Simulation summary

compound	space group	system	method	shortest Ba–As separation, defect charge +1 [angstrom]	displacement of Ba from the lattice site in charge state +1 [angstrom]	shortest Ba–As separation, defect charge 0 [angstrom]	displacement of Ba from the lattice site in charge state 0 [angstrom]	shortest Ba–As separation, defect charge -1 [angstrom]	displacement of Ba from the lattice site in charge state -1 [angstrom]
ordered Ga0.875Al0.125As	F-43m	substitutional Ba on the Al site (Ba_Al), an ordered alloy	DD-RSH-CAM	2.89	1.17	2.93	1.01	2.93	1.00